First-principles data

Pb2ZnFeO6 in R3, -1.5% uniaxial strain along [0001]
functional: SOGGA
magnetic moment: 0.4 μB/atom

AlV3Mn2S8 in R-3m, on the lattice of Mn2Cr3AlS8
functional: DFT (PBEsol)
magnetic moment: 0.3 μB/atom

Na2ZnMnCl6 in R3, on the lattice of Na2CdMnCl6
functional: DFT (PBEsol)
magnetic moment: 0.5 μB/atom

AgCuTiF8 in P3m1, at 4 GPa
functional: DFT (PBEsol)
remark: doubtful
magnetic moment: 0.0 μB/atom

BiRuO3 in Pm-3m
functional: DFT (r2SCAN)
magnetic moment: 0.2 μB/atom

Co2Rh2Y4BC in I4/mmm, -0.5% uniaxial strain along [001]
functional: DFT (r2SCAN)
magnetic moment: 0.2 μB/atom

Mn2Ge in P-62m
functional: DFT (PBEsol)
magnetic moment: 1.9 μB/atom

L12 Ni3Pt, +3% uniaxial strain along [110]
functional: optPBE-vdW
magnetic moment: 0.6 μB/atom
observed: unstrained Ni3Pt (Cu3Au type, Pm-3m): saturation moment per atom = 0.415 μB (0 K, ordered state)

GaNi6Fe5 in C2/m
functional: DFT (PBEsol)
magnetic moment: 1.3 μB/atom

CmS2 in P21/m, +1.6% uniaxial strain along [001]
functional: PBEsol+D4
magnetic moment: 0.0 μB/atom

Al2NiRh4Cr in P4/mmm
functional: DFT (PBEsol)
magnetic moment: 0.4 μB/atom

NbFePb2O6 in Fm-3m
functional: MS0
remark: not the ground state
magnetic moment: 0.1 μB/atom

FeCo8 in I4/mmm, +2% uniaxial strain along [100]
functional: DFT (PBEsol)
magnetic moment: 1.7 μB/atom

ErZrCo2 in P4/mmm
functional: hybrid DFT (HSE06)
magnetic moment: 1.1 μB/atom

CuPt6Cr in Fm-3m, at 2 GPa
functional: MGGAC
magnetic moment: 0.4 μB/atom

AlPtCoTi in F-43m
functional: WC
magnetic moment: 0.4 μB/atom

Pt3CoLa2Ge4 in P-4m2, spins ferromagnetic
functional: v2-sregTM
magnetic moment: 0.1 μB/atom

CrGa2TeO8 in Cmmm, +2.4% biaxial strain in the (001) plane, other dimensions held
functional: DFT (PBEsol)
magnetic moment: 0.2 μB/atom

Ti5Fe4Ir in P4/mmm
functional: r2SCAN+rVV10
remark: doubtful
magnetic moment: 0.2 μB/atom

CeAs5 in P21/m, at 4.5 GPa
functional: HISS
magnetic moment: 0.2 μB/atom

NiCr5Te8 in P2/m
functional: MS-PBEl
magnetic moment: 1.1 μB/atom

AuCo7 in Fm-3m, on the lattice of Co7Cu
functional: DFT (PBEsol)
magnetic moment: 1.4 μB/atom

C16H24F4CuN2 in C2
functional: TPSSh
magnetic moment: 0.0 μB/atom

MnHf4 in Ibam
functional: DFT (r2SCAN)
magnetic moment: 0.2 μB/atom